At the PBE0@PBE level, a nanosheet of monoclinic WMoSeTe$_{3}$ [Pm] (thickness 1 layer) (remark: doubtful) shows an electron affinity of 3.20 eV.
At the PW91 level, the (010) surface of Cd2ZnS2Se [Imm2] (4.1 Å film) shows an electron affinity of 3.57 eV.
At the DFT (PBEsol) level, a neutral vacant Se site in a sheet of WSe$_{2}$ (tungsten diselenide) (36-atom simulation cell) shows an electron affinity of 3.95 eV.
At the DFT (PBEsol) level, the (010) monoclinic B$_{4}$N$_{3}$P surface [Cm] (6.8 Å thick) shows an electron affinity of 4.57 eV.
According to DFT (r2SCAN), the (110) tetragonal Sc$_{4}$InN$_{5}$ surface [I4/mmm] (9.0 Å thick) has an electron affinity of 2.69 eV.
At the HSE06@PBE level, a sheet of GaS shows an electron affinity of 3.42 eV.
At the TPSS level, a (100)-oriented surface of orthorhombic HfTiO$_{4}$ (hafnium titanate) [Pmn2$_{1}$] (3.9 Å thick) shows an electron affinity of 3.16 eV.
At the DFT (PBEsol) level, the (010) orthorhombic InSc$_{2}$N$_{3}$ surface [Immm] (4.5 Å thick) shows an electron affinity of 2.75 eV.
At the DFT-LDA level, a nanosheet of orthorhombic SnGeSe$_{2}$ [Pmc2$_{1}$] (2-layer) (remark: doubtful) shows an electron affinity of 4.37 eV.
According to revPBE, the (11-20) surface of MgScAlO4 [R3m] (6.5 Å film) has an electron affinity of 1.70 eV.
At the LAK level, the (001) surface of rock-salt ScN [Fm-3m] (13.5 Å film) shows an electron affinity of 3.32 eV.
At the DFT (PBEsol) level, P substituting for S in a sheet of MoS2 (1 in 24) (remark: doubtful) shows an electron affinity of 5.82 eV.
According to DFT (PBEsol), the (010) α-vanadium pentoxide surface [Pmmn] (5.8 Å thick) has an electron affinity of 5.05 eV. When V2O5 (Pmmn) is measured, the electron affinity is 6.46 eV.
According to DFT (r2SCAN), the (110) SC16 gallium arsenide surface (7.3 Å thick) (remark: doubtful: the cells may differ in a second way, such as a distortion that only some of them made, so their differences needn't come from the stated change) has an electron affinity of 4.12 eV. When GaAs (F-43m) is measured, the electron affinity is 4.07 eV (single crystal, (110) face, photoelectric threshold minus gap).
According to hybrid DFT (HSE06), the (110) surface of zinc-blende HfC [F-43m] (7.1 Å film) has an electron affinity of 2.76 eV.
According to PBE0@PBE, a slab cut parallel to the (11-20) plane of CsMgCl$_{3}$ (cesium magnesium chloride) (thickness t ≈ 7 Å (ordered-cell indices)) has an electron affinity of 1.45 eV.
According to DFT (PBEsol), the (11-20) rhombohedral AlBN$_{2}$ surface [R3m] (5.7 Å thick) (remark: doubtful: the cells may differ in a second way, such as a distortion that only some of them made, so their differences needn't come from the stated change) has an electron affinity of 2.69 eV.
According to DFT-LDA, a nanosheet of orthorhombic PbSnO$_{2}$ [Imma] (2-layer) has an electron affinity of 3.15 eV.
According to rSCAN, the (100) t-hafnium oxide surface (8.9 Å thick) has an electron affinity of 1.66 eV. Measurements on HfO2 (phase not stated) find an electron affinity of 2.7 eV.
According to DFT (PBE), the (001) monoclinic Al$_{4}$GeO$_{8}$ surface [C2/m] (7.6 Å thick) has an electron affinity of 4.77 eV.
According to DFT (PBEsol), the (100) surface of Si2CGe [Pmn21] (10.1 Å film) has an electron affinity of 4.63 eV.
According to DFT-LDA, a nanosheet of rhombohedral As$_{2}$Se$_{3}$ (arsenic triselenide) [R-3m] (thickness 1 layer) has an electron affinity of 4.55 eV.
According to PBE+D3(BJ), a nanosheet of orthorhombic WMoSe$_{4}$ [Pmma] (thickness 1 layer) has an electron affinity of 3.66 eV.
According to DFT (PBE), the (100) orthorhombic GeSiO$_{4}$ surface [Cmmm] (12.3 Å thick) has an electron affinity of 5.40 eV.